DFT results

hexagonal wurtzite AlN(0001) slab between the Ti-terminated (111) surfaces of two TiN electrodes shorted together, 8 cation planes thick, rock-salt TiN strained to fit the film, abrupt single-domain model, with 1/3 N removed for each outermost cation at its top interface, polarized toward the top interface, planes counted from the interface that the polarization points away from / r²SCAN+rVV10 (remark: not checked against measurements) / N(EF) in cation plane 1: 0.023 per eV per cation / N(EF) in cation plane 2: 0.0013 per eV per cation / N(EF) in cation plane 3: 0.00021 per eV per cation / N(EF) in cation plane 4: 7.2e-05 per eV per cation / N(EF) in cation plane 5: 0.00034 per eV per cation / N(EF) in cation plane 6: 0.0036 per eV per cation
Ru (Fm-3m), pure shear stress on the (001) plane in the [110] direction / DFT (r2SCAN) (remark: not checked against measurements; in r2SCAN an instability sets in before the peak) / engineering shear strain γ at the ideal shear strength: 21 %
fluorinated monoclinic ZrO2(001), with 7.5 bridging F per nm², etch step HBr(g) → Br (on 1 Zr) + H (on 1 O) (HBr splitting its H-Br bond, starting over Zr and O), periodic slab with a lateral area of 1.07 nm² / r²SCAN+rVV10 (remark: not checked against measurements; no saddle was found) / activation energy relative to the start of the reaction path: 0.00 eV
Zn replacing Al near the interface of an amorphous Al2O3 layer on amorphous InGaZnO4, within a-InGaZnO4, 0.0 Å beyond interface 1, first shell of 5 O / DFT (r2SCAN) (remark: one site in one model; a metastable level in HSE06; the glass itself may hold the carrier; involves a charge at which the stack's own anions bond to each other; the same calculation in HSE06 missed its lab check) / ε(+1/0) − E_VBM, a-InGaZnO4: 0.52 eV
substrate-free Hf0.5Zr0.5O2 film 6 cation layers thick, cut parallel to the (110) plane of the tetragonal P42/nmc crystal, indexed with a = 3.6 Å, b = 3.6 Å, c = 5.2 Å, alternating Hf/Zr layers, coverage of 2 HF per 26 Å² surface cell on each side / one-shot HSE06 on r²SCAN+rVV10 orbitals and geometries (remark: not checked against measurements; the bare film is only metastable; it may have no barrier to the lower form; only metastable) / adsorption energy per HF relative to the bare film (negative if favorable): -2.251 eV
TiSi2(s) formation via TiI4(g) + 6 SiH4(g) → TiSi2(s) + 4 SiH3I(g) + 6 H2(g) / ωB97M-V with measured sublimation enthalpies and rev-vdW-DF2's formation energy of the solid (remark: this method missed its lab check) / enthalpy change of the reaction at 298 K: -1.48 eV
Ni grain-boundary diffusion in fcc Rh along the Σ5 (310)[001] symmetric tilt boundary / RPBE (remark: the same calculation in r2SCAN missed its lab check; may depend on the cell's width) / activation energy Q for diffusion parallel to [1-30], incl. any defect formation: 1.36 eV / activation energy in the easiest direction minus the bulk value: -1.89 eV / Qgb − Qv + E_seg (minimum over directions, E_seg < 0 for segregation): -2.05 eV
reduced-density amorphous InGaZnO4 (ρ = 5.24 g cm⁻³), O atom (neighbours Zn at 2.07 Å (which has 4 O), Zn at 2.07 Å (4 O), In at 2.09 Å (4 O), In at 2.21 Å (5 O); 2.73 Å from the defect) at an O vacancy (charge +2; the missing O was bonded to 2 In, 1 Ga and 1 Zn; nearest metals Zn at 1.9 Å, Ga at 2.0 Å, In at 2.3 Å, In at 3.1 Å and In at 3.6 Å) / LAK with a full core hole on r²SCAN geometries (remark: such values missed their lab check; a learned potential made the glass; includes a lasting rearrangement of the glass) / defect-induced shift of the same atom's O K-edge onset: 0.52 eV / centre-of-gravity shift of the O K-edge absorption spectrum with respect to the same atom in the defect-free cell: -0.02 eV
gallium arsenide GaAs, B(Ga)-Ga(As), charge +1, spin 1/2, about Cs symmetry, nucleus: As with 4 Ga at 2.45 to 2.48 Å, 3.79 Å from the atom with the most spin, mean of 2 alike / r²SCAN on HSE06 geometries (remark: probably depends on the cell's size) / arsenic-75 quadrupolar coupling constant CQ: 30.5 MHz / spin density integrated over the atom's Voronoi cell: 0.032 electrons
HfO2 (Pca21), Si on Hf's site next to Ta on Hf's site, charge -2, spin 1/2, about C1 symmetry, nucleus: Ta with 7 O at 1.99 to 2.34 Å, part of the defect and with the most spin / PBEsol on HSE06 geometries (remark: transition-metal guests' couplings missed their lab check; the electron may be partly the host's own; the orbital term is left out, and may be large; the isotropic part lacks core polarization) / A_dip(¹⁸¹Ta) (A∥ = A_iso + 2A_dip): -68.0 MHz
Ir(hfac)(CO)* dissociation to Ir(CO)* + hfac* on the (100) facet of iridium, hfac: hexafluoroacetylacetonate / optB88-vdW//rev-vdW-DF2 (remark: the same calculation in rev-vdW-DF2 missed its lab check; a bond is so stretched that an adsorbate may be little more than its pieces; the barrier may be too low, as DFT didn't follow the whole path) / barrier height from the adsorbed reactant to the transition state: 0.65 eV
niobium boride NbB2 (P6/mmm), migration of the fluorine interstitial, (001) in-plane diffusion, highest-lying saddle configuration, fluorine neighboured by 2 B / DFT (r2SCAN) (remark: the real crystal is probably full of vacancies, unlike this ideal one) / F Bader charge: -0.94 e / Bader atomic volume of fluorine: 7.2 Å³
diamond cubic Si (Fd-3m), Sb on Si's site next to Sb on Si's site, net spin 0 μB at charge +2 and 1 μB at charge +1 / DD-r²SCAN (remark: the pair isn't bound at some charges; depends on the cell's size) / mass-weighted lattice relaxation ΔQ between the +2 and +1 charge states: 0.42 amu^½ Å / maximum atomic displacement between charge states +2 and +1: 0.03 Å
polar orthorhombic (Pca21) ZrO2 with Lu on 6.25% of the cation sites and compensating vacancies on 1.56% of the O sites, (111) film with εxx = εyy = 0% in the film plane, one Zr30Lu2O63 SQS supercell, homogeneous reversal, former spacer layers carrying the polarization afterwards and former polar layers acting as spacers / DFT (LDA) (remark: the same calculation in r2SCAN+rVV10 missed its lab check; real films switch at far lower fields) / intrinsic coercive field from the maximum slope of the switching path, forward: 8.4 MV/cm / intrinsic coercive field from the maximum slope of the switching path, backward: 6.7 MV/cm
α-cristobalite SiO2(101) slab with single (Q3) silanols at a coverage of 4.9 nm⁻², surface O atom (bonded to Si, and to Si of the adsorbate; level with the adsorbate-free surface's top heavy atom) beside the adsorbed product of the step O-SiH2(NEt2)* + O3 → O-SiH2(NEtCHMe-OOOH)* (earlier: SiH2(NEt2)2 binds at O-H and loses NEt2 as HNEt2), adsorption density 0.61 nm⁻² / HSE06 ΔSCF on r²SCAN+rVV10 geometries (remark: its lab check passed, but had no case like this; the product may have lower forms) / O 1s binding energy (referenced to the vacuum level of the adsorbate-free surface, calibrated to one measured line): 537.65 eV / O 1s chemical shift referenced to the substrate's own O 1s line: -0.30 eV
N on O's site in amorphous Ga-Zn oxide (Ga:Zn = 1:2), charge -1, as a nitride ion, with N bonded to Ga at 1.89 Å, Ga at 1.89 Å, Zn at 1.96 Å, Zn at 2.10 Å / DFT (r2SCAN) (remark: a learned potential made the glass) / highest local vibrational mode frequency of the defect (harmonic, frozen host): 768 cm-1 / Bader partial charge on that nitrogen: -1.61 e
InP (P63mc), wurtzite structure, in shear on (10-10) along [-12-10], other stresses relaxed / DFT (r2SCAN) / strain energy at 1.4% shear strain: 0.5 meV per atom / strain energy at 3.5% shear strain: 3.3 meV per atom / strain energy at 7% shear strain: 13.1 meV per atom / strain energy at 10.5% shear strain: 29.0 meV per atom / strain energy at 14% shear strain: 50.4 meV per atom / strain energy at 17.5% shear strain: 76.1 meV per atom
O-vacancy defect in a-Al-Sn-Zn-O of metal composition Al:Sn:Zn = 1:2:4 (atomic) / DD-PBE0 (remark: a learned potential made the glass; leaves out levels buried in the valence band) / standard deviation among sites of the filled Kohn-Sham defect level, charge state 0: 0.28 eV
tetragonal (P42/nmc) HfO2 with Ho on 12.5% of the cation sites and compensating vacancies on 3.12% of the O sites, stress-free, one quasi-random Hf28Ho4O62 cell / DFT-PBEsol (remark: not checked against measurements; the tetragonal cell is distorted, and is tetragonal only on average) / min(apc, bpc, cpc): 5.098 Å / intermediate pseudo-cubic cell parameter: 5.100 Å / longest pseudocubic axis: 5.125 Å
CHCNH2 adsorbed on θ-CuAl2(101) (Al/Cu-terminated) / rev-vdW-DF2 (remark: this method missed its lab check) / chemisorption or physisorption energy (negative if bound): -2.52 eV / formation energy relative to CH4(g), NH3(g) and H2(g): 2.57 eV
amorphous In-Ga-Zn oxide (In:Ga:Zn = 2:1:1), Ga atom (bonded to 4 O; 3.73 Å from the defect) at an O vacancy holding one H (charge -1; as H on metal; the missing O was bonded to 3 In and 1 Zn; nearest metals Zn at 1.7 Å, In at 1.9 Å, In at 2.0 Å, In at 2.4 Å and Ga at 3.7 Å) / LAK on r²SCAN geometries (remark: such values missed their lab check; a learned potential made the glass; it may ionize in a larger cell; metals trap two of the electrons, and in HSE06 such forms are almost never as stable as charge +1) / C_Q(⁷¹Ga): -9.9 MHz
rutile SnO2 (P42/mnm), point defect Cd(Sn), charge -1, spin 1/2, about C2h symmetry, nucleus: Sn with 6 O at 2.01 to 2.08 Å, 3.63 Å from the atom with the most spin, mean of 4 alike / hybrid DFT (HSE06) (remark: the isotropic part lacks core polarization) / ¹¹⁹Sn isotropic hyperfine parameter: 72.8 MHz / axial component b of the tin-119 hyperfine tensor (A∥ = A_iso + 2b): -1.51 MHz
reactant complex of the gas-phase ligand exchange Ni(acac)2 + AlH(CH3)2 → NiH(acac) + Al(acac)(CH3)2, triplet; acac: acetylacetonate / ωB97X-D3(BJ) / bond length d_Ni–C of the additional bond between the two reacting species: 2.34 Å / Ni–C Mayer BO (additional inter-reactant bond): 0.33 / q_Hirshfeld (first reactant fragment): 0.20 e / net spin population (α − β) on the first reactant moiety: 1.95
unpassivated Ta(110) surface, reaction NH3 → NH2* + H* (dissociative adsorption), 1.23 nm² slab cell / r²SCAN+rVV10 / transition-state interatomic distance of the H–N bond broken in the reaction: 1.28 Å / lower bound on the imaginary frequency of the transition state: 1206 cm-1
diffusion of subsurface N toward the Si-terminated IrSi(011) surface, b<a<c axes, the most weakly bound of 4 adsorbed N atoms per cell (5.1 atoms/nm²), the others staying on the surface, from the minimum-energy site in the 2.15–4.3 Å depth range to the minimum-energy site in the 0–2.15 Å depth range / RPBE + harmonic transition-state theory on rescaled rev-vdW-DF2 geometries and vibrations (remark: not checked against measurements; the layer reconstructs the surface, and other reconstructions may be lower; a whole plane shifted sideways, so it may depend on the slab's size) / log₁₀(k/s⁻¹) at 200 °C: -6.2 / log₁₀(k/s⁻¹) at 300 °C: -2.8 / log₁₀(k/s⁻¹) at 400 °C: -0.4
amorphous In-Ga-O with In:Ga = 2:1, O atom (bonded to 2 In and 1 Ga; 3.18 Å from the defect) at interstitial H (charge -1; as H on metal; nearest metals In at 1.8 Å, In at 2.3 Å, Ga at 2.5 Å, In at 3.2 Å and Ga at 3.5 Å) / LAK on r²SCAN geometries (remark: such values missed their lab check; a learned potential made the glass; usually not the lowest form at this charge) / ¹⁷O quadrupole coupling constant (C_Q): 4.16 MHz
Ti(SO4)(H2O)5⁺ (aq), octahedral, doublet, ligand bound by 1 sulfuryl O; ligand, in any protonation state: sulfate / B3LYP-D4/C-PCM with no outer waters / bond length Ti–O(sulfuryl): 1.899 Å / shortest Ti–OH2 bond length: 2.068 Å / greatest titanium–oxygen bond length to an aqua ligand: 2.139 Å
ZrO2 in the polar orthorhombic Pca2_1 structure with Sr replacing 3.12% of the cations and O vacancies on 1.56% (compensating) and 3.12% (uncompensated) of the O sites, fully relaxed, single Zr31SrO61 SQS / r²SCAN+rVV10 / density (ρ): 5.934 g/cm^3 / effective polar phonon frequency ω_eff: 299 cm-1
the product complex of the gas-phase ligand exchange SiH2(OCH3)2 + AlH3 → SiH3OCH3 + AlH2(CH3O), singlet / PW6B95-D3(BJ)//ωB97X-D3(BJ) (remark: not checked against measurements) / enthalpy relative to the separated reactants at 298 K: -132.1 kJ mol⁻¹
amorphous Ga-Zn oxide (Ga:Zn = 1:5), Ga atom (bonded to 4 O; 2.37 Å from the defect) at an O vacancy holding one H (charge -1; as H on metal; the missing O was bonded to 1 Ga and 3 Zn; nearest metals Ga at 1.6 Å, Zn at 1.7 Å, Zn at 2.1 Å, Zn at 2.2 Å and Zn at 3.0 Å) / LAK on r²SCAN geometries (remark: such values missed their lab check; a learned potential made the glass; it may ionize in a larger cell; metals trap two of the electrons, and in HSE06 such forms are almost never as stable as charge +1) / C_Q(⁷¹Ga): 16.6 MHz
wurtzite GaN (P63mc), Mn on Ga's site next to Sc on Ga's site, charge 0, spin 2, about Cs symmetry / DD-PBE0 on HSE06 geometries / total gallium spin population: 0.11 electrons / total manganese spin population: 3.73 electrons / total nitrogen spin population: 0.15 electrons / total scandium spin population: 0.01 electrons
δ-ZnCl2(100), reaction ZnI* + Cl* → Zn vacancy + ZnClI(g) at a top Zn atom (originally bonded to 4 Cl), 1.82 nm² cell / r²SCAN+rVV10 (remark: not checked against measurements) / desorption energy of the volatile etch product: 2.58 eV